PdTe2 (P-3m1), Ni substituting for Pd, 1 in 9
functional: DFT (PBEsol)
density of states within about 0.4 eV of the Fermi energy: 0.447 states/eV per atom

Al3IrSc4 (Pmmm, No. 47), neutral Al vacancy defect (next to 4 Al, 2 Ir and 8 Sc), 32-atom host supercell
functional: hybrid DFT (HSE06)
density of states within about 0.4 eV of the Fermi energy: 0.307 states/eV per atom